We ran r2SCAN on YSc4InN6 in No. 8 (shear strain of +2.4% between the [010] and [001] directions) and found that its lowest optical phonon at the zone centre (negative if imaginary) is 119.8 cm⁻¹, its mean electronic relative permittivity is 8.782 and its long-wavelength refractive index (mean over directions) is 2.963.
When Mo4Se5Te3 in No. 6 is calculated with SevenNet-0+D3(BJ) (machine-learned potential), the lowest optical phonon at the zone centre (negative if imaginary) is 16.95 cm⁻¹.
When InNa7O4 in No. 65 is calculated with SevenNet-l3i5 (machine-learned potential), the lowest optical phonon at the zone centre (negative if imaginary) is -83.07 cm⁻¹.
We ran PBEsol on AcBr3 in P63/m and found that its lowest optical phonon at the zone centre (negative if imaginary) is 57.73 cm⁻¹, its mean electronic relative permittivity is 4.139, its long-wavelength refractive index (mean over directions) is 2.034 and its birefringence (extraordinary less ordinary index) is 0.081.